| Compound | Symmetry | Method | Permittivity at 633 nm (ε1) | Permittivity at 633 nm (ε2) |
|---|---|---|---|---|
| Ir2LaP2 | I4/mmm, tetragonal | r2SCAN | -2.1 | 14 |
| AuCuF4 | I4/mcm, tetragonal | r2SCAN | 1.5 | 2.4 |
| BaInSn | P63/mmc | r2SCAN | 6.2 | 25 |
| La2YZrAs4 | P2/m | r2SCAN+rVV10 | 11 | 11 |
| GaZn2Sc2 | Cmmm, orthorhombic | r2SCAN | -2.2 | 14 |
| CaY2Pd | P4/mmm | r2SCAN | -7.6 | 13 |
| MnYbSi | Pnma, orthorhombic | r2SCAN | 5.3 | 20 |
| CaPdGa | P-62m | r2SCAN | -10 | 12 |
| GaAg3Sr2 | Pmm2, orthorhombic | r2SCAN | -9.6 | 9.5 |
| Al2AgIr2CrTi2 | P-4m2, tetragonal | r2SCAN | 9.8 | 23 |
| Pt2Sc2Si3 | Cmcm, orthorhombic | r2SCAN | 7.2 | 21 |
| In9Sc2Sr3 | Immm, orthorhombic | r2SCAN | 1.4 | 24 |
| Bi2Ag9Ca | R-3m, rhombohedral | r2SCAN | -16 | 14 |
| Ga4InCu3Sr2 | P-4m2, tetragonal | r2SCAN | -10 | 15 |
| GaIn2Mg3 | Cmmm, orthorhombic | r2SCAN | -20 | 35 |
| AuMg2Sc | P4mm, tetragonal | r2SCAN | -11 | 18 |
| Ga2IrMgSr2 | Ibam, orthorhombic | r2SCAN | -0.03 | 18 |
| AlZnNiLa | R3m, rhombohedral | r2SCAN | -5.3 | 15 |
| Ga2Ag5Mg4 | C2/m, monoclinic | r2SCAN | -14 | 21 |
| YbIr | Pm-3m | r2SCAN | -8.5 | 12 |
| V | Pmma, orthorhombic | r2SCAN | 0.77 | 27 |
| Zn4Pt | I4/m, tetragonal | r2SCAN | -13 | 19 |
| SnLa6Se3S2 | C2/m, monoclinic | r2SCAN+rVV10 | 1.1 | 5.9 |
| La4Ag3Zn2 | P-3m1 | r2SCAN | -9.4 | 20 |